Simulation summary

Q: What does PET-MAD, by classical dynamics give for TlCuRh2Se4 in R3m (element: Cu, temperature: 600, vacancies: 0) (remark: an upper limit)?
A: The log10 D*(Cu) at 600 K (value or upper limit, perfect crystal, universal-potential MD) is -6.04 cm²/s.

Task: estimate the PET-MAD, by classical dynamics result for Cu₂ZrGeS₄ in C2/m, monoclinic (element: Cu, temperature: 600, vacancies: 0) (remark: an upper limit).
Answer: log10 D*(Cu) at 600 K (value or upper limit, perfect crystal, universal-potential MD) -6.19 cm²/s and log₁₀ σ$_{ion}$ of Cu (value or upper limit, 600 K, perfect crystal, uMLIP-MD) -1.52 S/cm

Task: estimate the PET-MAD, by classical dynamics result for rhombohedral TlBi$_{2}$CuSe$_{4}$ in R3m (element: Cu, temperature: 600, vacancies: 0) (remark: an upper limit).
Answer: log10 D*(Cu) at 600 K (value or upper limit, perfect crystal, universal-potential MD) -5.65 cm²/s and log₁₀ σ$_{ion}$ of Cu (value or upper limit, 600 K, perfect crystal, uMLIP-MD) -1.42 S/cm